Within r2SCAN, C trapped at a vacancy of Si in RhSi (space group Pnma, No. 62) (remark: not checked against measurements) is found to have a log10 of the vacancy concentration per host atom required to trap 50% of the C at 100 °C of -29.0, a log10 of the vacancy concentration per host atom required to trap 50% of the C at 400 °C of -16.3 and a log10 of the vacancy concentration per host atom required to trap 50% of the C at 800 °C of -10.5.